First-principles data

CuAl2 (copper dialuminide) (space group I4/mcm), C16 structure, in shear on (110) along [1-11], other stresses relaxed by r²SCAN → strain energy (at 1.4% shear strain) 0.5 meV/atom, strain energy (at 3.5% shear strain) 2.8 meV/atom, strain energy (at 7% shear strain) 10.6 meV/atom, strain energy (at 10.5% shear strain) 22.1 meV/atom, strain energy (at 14% shear strain) 37.6 meV/atom, strain energy (at 17.5% shear strain) 57.3 meV/atom
bare cubic zinc-blende ZnS(110), etch step Br2(g) → Br (on 1 S) + Br (on 2 Zn) (Br2 breaking its Br-Br bond), 1.22 nm² cell by rev-vdW-DF2//r2SCAN+rVV10 (remark: not checked against measurements; a lower path may exist) → activation barrier (from the adsorbed state) 0.43 eV, transition-state energy (relative to the separated reactants) -0.37 eV, reverse barrier 0.04 eV
a-Zn2SiO4, reaction Si-O + H2 → Si-H + H-O of one molecule with one Si-O bond, at one 1.6 Å bond picked as typical, with the attacked Si bonded to 4 O, and the leaving O to 1 Si and 2 Zn at angles of 96° and 149° to the bond by r2SCAN+rVV10 (remark: barely checked against measurements; a learned potential made the glass; other bonds change too; probably about 0.2 eV too low, to judge by coupled cluster on molecules; the search is unsure in glasses with a metal; reducing the cations instead may be far more favourable; the attacked bond doesn't fully break) → transition-state energy (relative to the free gas and the empty glass) 1.76 eV, activation barrier (from the molecule's lowest state beside the bond) 1.67 eV
transfer of one I atom from adsorbed cyclo[CH(SiI3)CHCHCHCH] to the surface, giving cyclo[CH(SiI2)CHCHCHCH]*, on the silicon-terminated (110) facet of Mo5Si3 by harmonic transition-state theory on rev-vdW-DF2 (remark: this method missed its lab check on barriers; an earlier saddle may be higher) → log10 of the forward rate constant in s⁻¹ (200 °C) 8.7, log10 of the forward rate constant in s⁻¹ (300 °C) 9.5, log10 of the forward rate constant in s⁻¹ (400 °C) 10.1, log10 of the backward rate constant in s⁻¹ (300 °C, per site at unit coverages) -7.1, log10 of the reaction probability per collision from the gas (300 °C) 0.0
amorphous In-Zn oxide (In:Zn = 5:1), O atom (bonded to 4 In at 2.12 to 2.25 Å), defect-free, quenched sample 6 by r²SCAN (remark: such values missed their lab check; a learned potential made the glass; the sign means little, as η is near 1) → quadrupole coupling C_Q of ¹⁷O -1.29 MHz, field-gradient asymmetry η 0.90
gaseous BMe3(PMe3), name: trimethyl(trimethylphosphine)boron by ωB97M-V without VV10//ωB97X-D3(BJ) (remark: not checked against measurements) → mean static electronic polarizability 17.7 Å³
substitutional Mg on a top-layer Si site of the Mo/Si-terminated tetragonal MoSi2(110) surface by RPBE on rescaled rev-vdW-DF2 geometries (remark: the same calculation in rev-vdW-DF2 missed its lab check on pure metals) → substitution energy (Mg taken from solid Mg, Si returned to solid Si) 0.23 eV, segregation energy (from the like site 4.5 Å deep, negative if this site is favored) -1.28 eV
cubic yttrium oxide (space group Ia-3), substitutional nickel impurity at the yttrium site (NiY), charge 0, spin 1/2, on the Y site with 6 O at a mean 2.28 Å, about Ci symmetry, nucleus: O with 3 Y at 2.20 to 2.25 Å and 1 Ni at 2.33 Å, 2.33 Å from the atom with the most spin, mean of 2 alike by DD-PBE0 on HSE06 geometries → isotropic ¹⁷O hyperfine coupling a -34.5 MHz, axial ¹⁷O hyperfine coupling b (A∥ = a + 2b) -11.0 MHz, quadrupole coupling eQVzz/h of ¹⁷O -2.39 MHz, net spin on the atom (in its Voronoi cell) 0.063 electrons
(CH3)2NNH2* dissociation to CH3N(CH2)NH2* and H* on Ir(111) with 1.9 preadsorbed methylcyclopentadienyl groups per nm², 1.61 nm² cell by optB88-vdW//rev-vdW-DF2 (remark: the same calculation in rev-vdW-DF2 missed its lab check on clean surfaces' barriers; any barrier to entering the layer is left out) → energy of the transition state relative to the gas-phase reactant -0.51 eV
TiTaN2 (titanium tantalum nitride) (space group I4_1/amd), substitutional rhodium impurity at the tantalum site (RhTa), an ordered alloy by r²SCAN (remark: not checked against measurements) → solution energy (against bulk Rh and bulk Ta) 2.64 eV
ferroelectric orthorhombic hafnium oxide, lanthanum–tantalum complex (LaHf–TaHf), charge -3, spin 1/2, about C1 symmetry, nucleus: O with 4 Hf at 2.13 to 2.26 Å, 3.67 Å from the atom with the most spin by r2SCAN on HSE06 geometries (remark: the electron may be partly the host's own; in a test radical the isotropic part was over 25% off the all-electron value) → isotropic ¹⁷O hyperfine coupling a -6.43 MHz, axial ¹⁷O hyperfine coupling b (A∥ = a + 2b) -1.53 MHz
bixbyite scandium oxide, zirconium–zirconium complex (ZrSc–ZrSc), charge 0, on the Sc site with 6 O at 2.08 to 2.16 Å, atom: Zr with 6 O at 2.07 to 2.31 Å, part of the defect by r²SCAN → Bader charge of Zr (ground state) 2.19 e
hexagonal TaB₂ (space group P6/mmm), boron-site zinc by RPBE on r2SCAN geometries (remark: not checked against measurements) → solution energy (against bulk Zn and bulk B) 2.82 eV
the reaction cyclo[CH(SiI)CHCHCHCH]* → (Cp)* + SiI* on Si-terminated C49-TiSi2(021) (axes a < c < b) by RPBE//rev-vdW-DF2 (remark: not checked against measurements) → reaction energy (each species adsorbed separately) -0.13 eV
Ga7AlAs8 (gallium aluminum arsenide) (space group F-43m), oxygen interstitial (O_i), an ordered alloy by HSE06 → distance from the O atom to its nearest neighbour, Al (charge 0) 1.70 Å, distance from the O atom to its nearest neighbour, Al (charge -2) 1.84 Å
silicon-doped γ-InSe, R3m, with Si substituting for 3.12% of the In atoms (5.3×10²⁰ /cm³), bulk layered crystal, periodic array of neutral dopants, site beside 3 Se and 1 In (in its layer's upper half, along z), at the undoped r2SCAN+rVV10 lattice, site symmetry 3m, no spin-orbit coupling by HSE06 on r2SCAN+rVV10 geometries (remark: this method missed its lab check; another form is close in energy, and other methods may prefer it; the sampled k-points may miss some valleys) → rise of the absorption edge (undoped host with as many electrons in jellium) 0.901 eV, optical effective mass (undoped host with as many electrons in jellium) 0.328 m_e, unscreened plasma energy (undoped host with as many electrons in jellium) 1.49 eV
Ta diffusion along the Σ11 (113)[1-10] symmetric tilt grain boundary in fcc Rh by RPBE (remark: the same calculation in r2SCAN missed its lab check) → segregation energy from its most stable site in bulk Rh (negative if bound) -0.01 eV
otherwise clean Si(001)-2×1, with one Ge atom just under the site, reaction SiH2Cl* → SiHCl* + H* (decomposition of an adsorbed fragment; the group's H moves to a surface Si atom that is three or more bonds from its site, and its Si atom bonds to a surface Si atom that is two bonds from its site) at the two atoms of one dimer (Si-SiH2Cl and Si-Cl), 2.36 nm² cell by rev-vdW-DF2//r2SCAN+rVV10 (remark: not checked against measurements; a bare dimer is flat rather than buckled in some state; the reference surface relaxed to a lower form) → reaction energy -0.28 eV
luzonite Ga3AlAs4 (space group P-43m), Na on Al's site, an ordered alloy by DD-RSH-CAM → distance from the Na atom to its nearest neighbour, As (charge 0) 2.70 Å, displacement of the Na atom from the lattice site (charge 0) 0.46 Å, distance from the Na atom to its nearest neighbour, As (charge -1) 2.64 Å, displacement of the Na atom from the lattice site (charge -1) 0.43 Å, distance from the Na atom to its nearest neighbour, As (charge -2) 2.59 Å, displacement of the Na atom from the lattice site (charge -2) 0.02 Å
beta-gallium oxide, beryllium–fluorine complex (BeGa–FO), charge +1, spin 1/2, on the Ga site with 4 O at a mean 1.84 Å and the O site with 3 Ga at a mean 1.91 Å, about C1 symmetry, nucleus: Ga with 6 O at 1.91 to 2.13 Å, 2.13 Å from the atom with the most spin by HSE06 → quadrupole coupling eQVzz/h of ⁶⁹Ga 17.2 MHz, field-gradient asymmetry η 0.80, net spin on the atom (in its Voronoi cell) -0.006 electrons, net s spin on the atom (in its PAW sphere) -0.002 electrons, net p spin on the atom (in its PAW sphere) -0.004 electrons, net d spin on the atom (in its PAW sphere) -0.001 electrons
slab model of the orthorhombic Pca21 ZrO2 (100) surface (free-standing, 6 cation layers), polar axis c, 1×2 cell, bare, doped with 1 Zn for Zr and 1 O vacancy per 51 Å² cell, dopants in the outermost cation layer by LDA on r2SCAN+rVV10 geometries (remark: the same calculation in r2SCAN+rVV10 missed its lab check; the doped film is only metastable with the dopants in the middle; includes a rearrangement of a face with the dopants in the middle) → segregation energy from the film's middle (negative if favorable) -1.857 eV per Zn
wurtzite aluminum nitride, carbon–lithium complex (CN–LiAl), charge 0, spin 1/2, about Cs symmetry, nucleus: Al with 3 N at 1.87 to 1.89 Å and 1 C at 2.21 Å, 2.21 Å from the atom with the most spin, mean of 2 alike by DD-PBE0 on HSE06 geometries (remark: this charge is never the stable one) → quadrupole coupling eQVzz/h of ²⁷Al 13.1 MHz, net spin on the atom (in its Voronoi cell) 0.052 electrons
regular Si-O bond near the interface of SiO2-covered polar 4H-SiC faces (model 3), 0.2 Å into the amorphous SiO2 from interface 1, the Si face, (0001), of 4H-SiC against SiO2, total charge 0, reaction: Si-O + H2O → Si-OH + H-O by r²SCAN (remark: one path at one site in one model; not checked against measurements) → reaction energy (final less initial state) -0.20 eV
(001)-oriented polar orthorhombic Hf0.5Zr0.5O2 (space group Pca2_1) between short-circuited (110)-oriented molybdenum electrodes, 8 cation planes thick, ordered alloy, bcc Mo strained to fit the film, abrupt single-domain model, polarization counted from cubic fluorite, polarized from bottom to top, with one added H atom between cation planes 4 and 5 from the bottom, one per 79 Å², neutral cell by r2SCAN+rVV10 (remark: not checked against measurements) → number of electrons that the defect gives the bottom electrode's own atoms (Bader) 0.10, number of electrons that the defect gives the top electrode's own atoms (Bader) 0.18, Bader charge of the added H 0.59 e